Simulation summary

Formula  Space group  Method  Shear modulus [GPa]  Young's modulus [GPa]
lithium beryllium phosphide (LiBeP)  P4/nmm  DFT (r2SCAN)  46  112
Ag2SnSe2S  Cmc21  r²SCAN+rVV10  11  31
BeZnSi2P4  I-42m  DFT (r2SCAN)  68  166
ZrTiC  C2/m  DFT (r2SCAN)  68  173